compound  space group  system  method  substitution energy [eV]
trigonal ordered SnS$_{1.5}$Se$_{0.5}$  P3m1  Sb atom occupying a Se lattice site (SbSe), on 1 of 4 sublattice sites  PBE+D3(BJ)  1.50